DFT results

formula & space group & theory & reflectance (λ = 450 nm) [%] & reflectance (λ = 550 nm) [%] & reflectance (λ = 633 nm) [%] & reflectance (λ = 650 nm) [%] \\
\hline
CuZn2 & #12 & r2SCAN meta-GGA & 60 & 46 & 70 & 75 \\
Ni5Ga2Sb & #139 & r2SCAN meta-GGA & 42 & 54 & 59 & 60 \\
La2ScRh4Sn3 & P-4m2 & r2SCAN meta-GGA & 50 & 50 & 47 & 46 \\
Mo5B2P & #140 & r2SCAN meta-GGA & 52 & 60 & 72 & 73 \\
ZrZn11Ga & #12 & r2SCAN meta-GGA & 67 & 64 & 59 & 59 \\
MgGa2Sn2 & #127 & r2SCAN meta-GGA & 86 & 84 & 83 & 83 \\
Y3Ni2Ge4 & #12 & r2SCAN meta-GGA & 38 & 38 & 47 & 48 \\
Tm2Au & Pnma & r2SCAN meta-GGA & 46 & 52 & 54 & 53 \\
LaAlSi & #187 & r2SCAN meta-GGA & 41 & 42 & 52 & 55 \\
Ag5AuZn4 & #12 & r2SCAN meta-GGA & 74 & 76 & 77 & 77 \\
La2NTe & P4/nmm & r²SCAN+rVV10 & 24 & 17 & 14 & 14 \\
Sc2CuGa2 & #12 & r2SCAN meta-GGA & 42 & 46 & 52 & 53 \\
β-ZrNiH & #63 & r2SCAN meta-GGA & 51 & 58 & 57 & 57 \\
MgCuGa2 & R3m & r2SCAN meta-GGA & 63 & 68 & 67 & 67 \\
Ti2CuAs3 & #115 & r2SCAN meta-GGA & 52 & 46 & 49 & 49 \\
Sc3Au2Hg3 & #189 & r2SCAN meta-GGA & 42 & 53 & 55 & 57 \\
AgBiVO5 & #15 & r2SCAN meta-GGA & 19 & 16 & 14 & 15 \\
TaWAl6 & #123 & r2SCAN meta-GGA & 54 & 48 & 52 & 51 \\
Sr2AgSn & #123 & r2SCAN meta-GGA & 48 & 52 & 54 & 56 \\
Au2HfAl & #225 & r2SCAN meta-GGA & 46 & 59 & 61 & 61 \\
Y4Sb3Te & #47 & r²SCAN+rVV10 & 37 & 37 & 34 & 33 \\
Ta3C2 & #164 & r2SCAN meta-GGA & 51 & 50 & 52 & 52 \\
Hf4WIn3 & #123 & r2SCAN meta-GGA & 51 & 54 & 58 & 58 \\
Ti4Mn3Co & #47 & r2SCAN meta-GGA & 47 & 48 & 50 & 50 \\
Ca2Os3B5 & #5 & r2SCAN meta-GGA & 38 & 37 & 37 & 36 \\
SrRuPdGe2 & #119 & r2SCAN meta-GGA & 46 & 43 & 46 & 46 \\
BaZn5Ga7 & #44 & r2SCAN meta-GGA & 81 & 80 & 81 & 81 \\
Nb6PdAu & #65 & r2SCAN meta-GGA & 57 & 69 & 72 & 73 \\
Ti3TaNi12 & #123 & r2SCAN meta-GGA & 68 & 61 & 68 & 68 \\
SrCa2Ga6 & #191 & r2SCAN meta-GGA & 32 & 51 & 54 & 53 \\
Mg2Pd5Sn & #55 & r2SCAN meta-GGA & 58 & 63 & 67 & 68 \\
CoAuGe2 & #166 & r2SCAN meta-GGA & 54 & 53 & 51 & 52 \\